DFT results

r2SCAN+rVV10 run on Si(110), with one H on each top Si atom, after adsorbing 1.6 HCl per nm², 1.25 nm² cell (remark: a rebuilt layer, which a real surface needn't reach; from a provisional projection) finished: mean H-Si ICOHP for added H bonded to 1 Si = -6.26 eV, mean hydrogen–silicon bond order (ICOBI) for added hydrogen bound to 1 Si = 0.93